Calculated properties

Compound  Space group  Method  Result
orthorhombic AlO$_4$P  C222$_1$, no. 20  r²SCAN+D4  net magnetic moment 0.00 μB/atom
rhombohedral LiO$_6$SbSc$_2$  R3, no. 146  r²SCAN  volume 11.3 Å³/atom
monoclinic AlH$_4$Li  P2$_1$/c, no. 14  PBE0  volume 8.4 Å³/atom
trigonal CaCu$_2$S$_2$  P$\bar{3}$m1, no. 164  r²SCAN+rVV10  formation energy -1.11 eV/atom
rhombohedral B$_2$K$_2$O$_6$Sn  R$\bar{3}$m, no. 166  HSE  computed band gap 4.31 eV
Si35BC35N  P31m  r²SCAN  density 3.22 g/cm³; energy above competing phases 25 meV/atom; cohesive energy 6.43 eV/atom
half-Heusler PtSbSc  -  r²SCAN  volume 21.4 Å³/atom
tetragonal C$_2$N$_2$S$_2$Sr  P$\bar{4}$m2, no. 115  r²SCAN  computed least direct gap 3.87 eV
rhombohedral ordered AlSb$_{0.5}$As$_{0.5}$  R3m, no. 160  optB86b-vdW  density 3.96 g/cm³; energy above competing phases 40 meV/atom
cubic Li$_2$MgPb  F$\bar{4}$3m, no. 216  GGA-PBEsol  phonon-limited resistivity at 300 K along the best direction 47.31 μΩ cm; ratio of the highest to the lowest resistivity by direction 1.00; phonon-limited resistivity at 77 K by Ziman's formula 8.39 μΩ cm; rise of the phonon-limited resistivity with temperature at 300 K 0.36 % per K; Drude lifetime of the electrons at 300 K 21.6 fs; plasma energy in PBEsol 2.19 eV
palmierite-type Ba3Nb2O8  R-3m  r²SCAN  electronic permittivity 3.56; lowest optical vibration at Γ -47 cm⁻¹; highest vibration at Γ, with the longitudinal shift 873 cm⁻¹
Li2BeF4  R-3  HSE  computed least direct gap 10.10 eV
monoclinic InO$_6$TaTi  Pc, no. 7  HSE  volume 11.4 Å³/atom
hexagonal ClI  P6$_3$/m, no. 176  r²SCAN+D4  field gradient Vzz at Cl 34.08 10²¹ V/m²; asymmetry η of the gradient at Cl 0.09; quadrupole resonance frequency of ³⁵Cl 33.70 MHz; quadrupole coupling of ³⁵Cl 67.32 MHz
rhombohedral HKSe  R3m, no. 160  r²SCAN+rVV10  electron mass in the lightest direction 0.34 mₑ; electron mass in the heaviest direction 0.37 mₑ; density-of-states mass of the electrons 0.34 mₑ; electrons' distance to the next band at their edge 2.64 eV; electrons' least distance to the next band, among the states near their edge 2.52 eV; hole mass in the lightest direction 1.50 mₑ
orthorhombic BrInO  Pmmn, no. 59  r²SCAN+rVV10  density 5.49 g/cm³; energy above competing phases -2 meV/atom; cohesive energy 3.84 eV/atom
hexagonal InY$_2$  P6$_3$/mmc, no. 194  r²SCAN, for the best-conducting or the mean polarisation  energy of the lowest plasmon for the best-conducting or the mean polarisation 12.77 eV
ThPtSi  P63mc  GGA-PBEsol  volume 20.7 Å³/atom
tetragonal Ga$_2$Sn$_2$Sr  I4/mmm, no. 139  r²SCAN  density 5.95 g/cm³; cohesive energy 3.14 eV/atom; states at Fermi level 0.326 per eV per atom
monoclinic SSe$_2$Zr  P2$_1$/m, no. 11  r²SCAN+rVV10  lowest optical vibration at Γ 44 cm⁻¹; highest vibration at Γ, with the longitudinal shift 356 cm⁻¹
RbAuP  Cmce  r²SCAN+rVV10  static dielectric constant 9.3
tetragonal Li$_3$NbS$_4$  I$\bar{4}$2m, no. 121  r²SCAN  shear modulus 12.5 GPa; Young's modulus 33.1 GPa
tetragonal Cu$_2$LiO$_4$Y  P4/mmm, no. 123  r²SCAN  formation energy -1.88 eV/atom
monoclinic ClScTe  C2/m, no. 12  r²SCAN+rVV10  lowest optical vibration 63 cm⁻¹; highest vibration at Γ, with the longitudinal shift 305 cm⁻¹
Ca2Pd3Ga  R-3m  r²SCAN  volume 18.7 Å³/atom
hexagonal AuBaP  P6$_3$/mmc, no. 194  r²SCAN+rVV10  formation energy -1.04 eV/atom
tetragonal Ir$_2$PbY$_5$  I4/mcm, no. 140  r²SCAN+rVV10  density 8.46 g/cm³; cohesive energy 5.76 eV/atom
tetragonal BaLi$_6$Zn$_2$  P4/mmm, no. 123  GGA-PBEsol  lowest optical vibration at Γ 59 cm⁻¹; highest vibration at Γ, without the longitudinal shift 343 cm⁻¹; frequency of Ba in step with its own copies 60 cm⁻¹
zinc-blende SeZn  F$\bar{4}$3m, no. 216  r²SCAN  Fröhlich coupling α of the electrons 0.38; binding of the electrons' large polaron 11.6 meV; Fröhlich coupling α of the holes 0.85; binding of the holes' large polaron 26.4 meV; mean energy of the longitudinal polar phonons 31 meV; electronic permittivity behind the polarons 6.41
tetragonal La$_2$MgNi$_2$  P4/mbm, no. 127  r²SCAN  phonon-limited resistivity at 300 K 69.0 μΩ cm
rock-salt NZr  -  derived from VASP (r²SCAN) and from harmonic phonons (PBEsol)  harmonic heat capacity per volume at 298 K by PBEsol 2.70 MJ/(m³·K)
cubic Cr$_3$O$_{12}$Sc$_2$  Ia$\bar{3}$d, no. 230  r²SCAN  formation energy -2.38 eV/atom